First-principles data

| Compound | Symmetry | Functional | Result |
|---|---|---|---|
| sodium strontium platinum oxide NaSr3PtO6 | R-3c | r2SCAN meta-GGA | magnetisation 0.075 T; spin polarisation at Fermi level -95 % |
| Y2MnIr3 intermetallic | R-3m | r2SCAN meta-GGA | magnetisation 0.34 T; spin polarisation at Fermi level 17 % |
| potassium sodium iridium oxide K2NaIrO4 | I-4 | r2SCAN meta-GGA | magnetisation 0.17 T |
| silver chromium chloride AgCrCl6 | C2/m | r2SCAN+U+rVV10 | magnetisation 0.14 T; spin polarisation at Fermi level 3 % |